Calculated properties

| formula | method | remark | 298 K activation enthalpy for the singlet channel measured from the separated-reactant asymptote [kJ/mol] |
|---|---|---|---|
| homogeneous gas reaction of Pt(CH3)2(CO) with N2O yielding PtO(CH3)2(CO) and N2 by transfer of an oxygen atom | CCSD(T)//ωB97X-D3(BJ) | the same calculation in ωB97M-V missed its lab check on activation energies; a lower saddle may exist; a far lower saddle may exist; its basis overbinds saddles with such heavy atoms, so the barrier is probably too low | 116.6 |